First-principles data

Crystal; Space group; Functional; Remark; Result
FNSr; #12; rev-vdW-DF2; -; magnetic moment per atom 0.00 μB/atom
BeF4Ge; #4; r²SCAN; without LO-TO splitting; highest optical phonon frequency at Γ 883 cm-1
LaPd5; P6/mmm; PBEsol with the coupling to phonons; -; electronic specific heat coefficient γ 21.23 mJ/(mol K²)
Hf2NbSb; #82; r²SCAN; -; rms Fermi velocity 1.92 10⁵ m/s